Calculated properties

| compound | symmetry | case | method | remark | result |
|---|---|---|---|---|---|
| corundum (Al2O3) | - | P at the Al position, charge +1, spin 1/2, about C3 symmetry, nucleus: O with 4 Al at 1.85 to 1.97 Å, 4.88 Å from the atom with the most spin, mean of 3 alike | r2SCAN on HSE06 geometries | this charge is never the stable one | eQV_zz/h at the ¹⁷O nucleus 2.44 MHz; N↑ − N↓ in the atom's Voronoi cell 0.006 electrons |
| amorphous Si3N4 surface with 4.3 NH2 nm⁻² and 4.3 NH nm⁻² | - | reaction CH3O3S* + H2 → MeSO3H + H* at a full inhibitor layer of methanesulfonic acid (bound by MeSO3H + NH2* → CH3SO3* + NH3; 3.4 per nm²), 1.16 nm² surface unit cell, gas-phase pressure of 10 Pa | transition-state theory on rev-vdW-DF2//r2SCAN+rVV10 | r2SCAN+rVV10 missed its lab check on layers' densities and losses; its edge-sharing tetrahedra may be unusually reactive; one patch of a glass that a learned potential made; the slab has a lower form | Arrhenius activation energy for reaction from the adsorbed state (250 °C) 2.10 eV; log10[k(250 °C)/s⁻¹] for the adsorbed precursor state reacting -10.6; log10 of the reverse rate constant in s⁻¹ at 250 °C 0.8; Arrhenius activation energy for product desorption into the gas phase at 250 °C 0.49 eV; log10 of the first-order rate constant for desorption of the gaseous product in s⁻¹ at 250 °C 11.3; log10 of the reactive sticking probability at 250 °C -23.4 |
| Hf(NEtMe)4 adsorbed on a free monolayer of h-BN | - | intact molecule, surface coverage 0.74 nm^-2 | HSE06-D3//r2SCAN+rVV10 | not checked against measurements | adsorption energy (negative if bound) -0.81 eV |
| clean Mo(110) | - | reaction MoCl5 → MoCl5* (between the inhibitors) at a full inhibitor layer of 1-hexyne (bound by BuCCH → C6H9* + ½ H2; 5.9 per nm²), less one molecule per cell,, 1.54 nm² surface unit cell | r2SCAN+rVV10 | not checked against measurements | energy of the adsorbed products relative to the separated reactants -1.89 eV |
| low quartz (SiO2) | - | As-N pair (As_Si–N_O), charge -1, spin 1/2, about C1 symmetry, nucleus: O with 1 Si at 1.60 Å and 1 As at 1.95 Å, 1.95 Å from the atom with the most spin | r2SCAN on HSE06 geometries | this charge is never the stable one; in a test radical the isotropic part was over 25% off the all-electron value | ¹⁷O isotropic hyperfine coupling constant -118 MHz; b(¹⁷O) in A∥ = a + 2b -39.5 MHz |
| amorphous-state HfF4 | - | reaction Hf(NMe2)* + F* + HNMe2(g) → Hf(NMe2)2* + HF(g) at a top Hf atom (originally bonded to 6 F), surface unit cell of 1.39 nm² | r2SCAN+rVV10 | not checked against measurements; one site of one small amorphous model | reaction energy of the ligand uptake step 1.17 eV |
| N2O adsorbed on Ir(111), with a quarter layer of O in fcc hollows (2×2) | - | coverage 0.98 per nm², intact | r2SCAN+rVV10 | at best metastable, as a reacted form is lower in r2SCAN+rVV10 | net Bader charge of the adsorbate -0.06 e; Δφ upon adsorption -0.32 eV |
| aqueous cleavage of the Sn-O bond of Sn(OH)3-OIn(OH)2(H2O) (a cluster model of an oxide of In, Ga, Zn or Sn, such as IGZO or ITO) by HF | - | pathway with the entering group first bound to the metal, at 1 M etchant with 3 more explicit waters | ωB97M-V/C-PCM//B3LYP-D4 | this method missed its lab check; includes the metal's uptake of water; the metal may hold too few waters; forms with a further bridge, which can be much lower, were left out | Gibbs free energy of the reactant complex relative to the separated reactants at 25 °C -88.3 kJ mol⁻¹; activation free energy from the separated reactants to the first transition state (Sn–F bond formation) at 25 °C -66.0 kJ mol⁻¹; relative Gibbs energy ΔG of the intermediate (bond uncleaved, incoming non-water group bound to the metal, 25 °C, separated reactants as zero) -139.1 kJ mol⁻¹; Gibbs energy of the Sn–O cleavage transition state (TS2) at 25 °C measured from the reactants at infinite separation -82.2 kJ mol⁻¹; Gibbs free energy of the product complex relative to the separated reactants at 25 °C -81.6 kJ mol⁻¹ |
| initial intermediate in aqueous-phase Si–O bond breaking by H2SO4 in the SiF3–OSi(OH)3 cluster model of SiO2 | - | 3 further explicit waters, etchant at 1 mol/L, its parts already together, associative path; at this point: adduct | ωB97M-V/SMD//B3LYP-D4 | - | Si-O Wiberg bond order (bond to the leaving group) 0.68; intrinsic atomic orbital partial charge on the central silicon atom 2.06 e; IAO partial charge of the leaving oxygen atom -1.02 e |
| rutile TiO2 | P42/mnm | Ag on Ti's site, net spin 1 μB at charge -2 and 0 μB at charge -3 | HISS | depends on the cell's size; such values missed their lab check | E_rel (q = -2, from the q = -3 geometry) 0.92 eV; Huang–Rhys factor on the q = -2 potential energy surface, starting from the q = -3 structure 17; 1D effective phonon energy ħΩ, charge -2, -2/-3 CCD 47 meV; E_rel (q = -3, from the q = -2 geometry) 0.96 eV; Huang–Rhys factor on the q = -3 potential energy surface, starting from the q = -2 structure 19; 1D effective phonon energy ħΩ, charge -3, -2/-3 CCD 43 meV |
| H* on clean Cu(110) | - | coverage of 0.93 nm⁻² | vdW-DF2 | the same calculation in r2SCAN+rVV10 missed its lab check | adsorption energy (negative if bound) -2.41 eV; binding energy relative to ½ H2 (negative = more stable than ½ H2) 0.03 eV |
| isolated Se⁰–Sb⁰ atom pair | - | most stable electronic state found | scalar-relativistic r2SCAN | - | E(next) − E(lowest) for the electron configurations found at R = 0.3 Å 0.27 eV; E(next) − E(lowest) for the electron configurations found at R = 0.35 Å 0.24 eV; E(next) − E(lowest) for the electron configurations found at R = 0.4 Å 0.02 eV; E(next) − E(lowest) for the electron configurations found at R = 0.45 Å 0.09 eV; E(next) − E(lowest) for the electron configurations found at R = 0.6 Å 0.03 eV; E(next) − E(lowest) for the electron configurations found at R = 0.7 Å 0.11 eV |